Computed values

With SevenNet-0+D3(BJ) (machine-learned potential), we obtain for SnSi5N8 (F-43m) a GH of 145.3 GPa, a polycrystalline Young's modulus (Hill) of 376.5 GPa, a C11 of 404.3 GPa, a C12 of 258.8 GPa, a C44 of 230.2 GPa and a Poisson's ratio (Hill) of 0.296.
With GW (G₀W₀@HSE06), we obtain for tetragonal Na2La2AsCl5 (No. 139) a calculated minimum direct band gap of 0.838 eV.
With DFT-r2SCAN, we obtain for Li2Ti7Nb6O30 (P3) an atomic volume of 11.8 Å^3/atom.
Calculations on monoclinic C7H6N2 (No. 4) (at 1 GPa) with sX-LDA yield a calculated minimum direct band gap of 4.047 eV.
With DFT-PBEsol, we obtain for orthorhombic zirconium silicide ZrSi (No. 65) (on the lattice of TiSi) an isotropic aggregate VS of 3.904 km s⁻¹ and a Debye temperature from elastic wave velocities of 538.2 K.
With MS1, we obtain for orthorhombic BiSbO2Se (No. 65) (-2.25% biaxial strain in the (001) plane) a strain energy of 11.11 meV per atom and a mean in-plane stress (negative in compression) of -4.345 GPa.
Calculations on TaW6Mo (P4/mmm) with HSE12s yield an atomic volume of 15.9 Å^3/atom.
Calculations on tetragonal indium gallium aluminum arsenide InGaAlAs3 (No. 107) with PET-MAD-S 1.6 (machine-learned potential) yield a min. optical phonon freq. at Γ (imag. as negative) of 42.82 cm⁻¹.
With DFT-PBEsol, we obtain for orthorhombic nickel aluminum boride Ni2AlB2 (No. 65) an atomic volume of 9.1 Å^3/atom.
With SevenNet-l3i5 (machine-learned potential), we obtain for orthorhombic platinum zinc lead antimonide Pt3ZnPbSb (No. 38) an atomic volume of 20.6 Å^3/atom.
Calculations on hexagonal KSrGeO3F (No. 187) with DFT-PBEsol (remark: doubtful) yield a hole effective mass (harmonic mean over directions) of 1.498 m_e.
Calculations on Nd2CuO4 (I4/mmm) with DFT-PBEsol yield a net spin moment of 0.80 μB/atom.
With DFT-HSE06, we obtain for tetragonal lead mercury sulfide PbHg4S5 (No. 139) a density of states within about 0.2 eV of the Fermi energy of 0.145 states/eV per atom.
Calculations on tetragonal Mn-Au-Ag compound MnAu5Ag2 (No. 139) with DFT-PBEsol yield an a-axis lattice constant of 4.031 Å, a lattice parameter c of 16.28 Å, a density of 15.77 g cm⁻³ and a ⟨dNN⟩ of 2.839 Å.
Calculations on cubic lithium zinc titanium oxide Li2ZnTi3O8 (No. 198) (+0.8% biaxial strain in the (001) plane) with DFT-PBEsol (remark: without LO-TO splitting) yield a top zone-centre optical mode of 712 cm⁻¹.
With r2SCAN+D3(BJ), we obtain for 3R-Lu2CCl2 (at 1 GPa) (remark: doubtful) a hole effective mass (harmonic mean over directions) of 0.957 m_e.